Computed values

We ran r2SCAN ΔSCF on r2SCAN+rVV10 geometries on an F atom (bonded to Si, and to Hf of the surface; F-Si 1.69 Å, F-surface Hf 2.34 Å; one of 2 alike) of intact adsorbed SiF4 on clean (001) face of HfO₂ in the monoclinic phase (adsorbate coverage of 0.95 per nm²) (remark: not checked against measurements; the surface is metastable, as it has a lower form; at best metastable, as a reacted form is lower; a bond of the surface opens) and found that its core-level F 1s binding-energy shift (relative to F bonded to Si in gaseous SiF4) is -2.51 eV, its initial-state part of the F 1s shift (relative to F bonded to Si in gaseous SiF4) is -0.41 eV and its final-state (screening) part of the F 1s shift (relative to F bonded to Si in gaseous SiF4) is -2.10 eV.